First-principles data

Q: What does PBEsol on r2SCAN+rVV10 geometries give for an orthorhombic (Pca2_1) Hf0.5Zr0.5O2(001) ferroelectric capacitor with O-terminated RuO2(100) electrodes at zero bias (8 cation planes thick, ordered alloy, rutile RuO2 strained to fit the film, abrupt single-domain model, polarization counted from cubic fluorite, with 1 O removed for each outermost cation at its top interface, polarized toward the top interface) (remark: not checked against measurements; an electrode reconstructed; an energy is sensitive to spin; the reference film became distorted at an interface; includes any change in the interface's reconstruction)?
A: The uncorrected ΔE_red (stoichiometric → reduced interface, vs. O2 at 0 K) is 2.96 eV per O removed.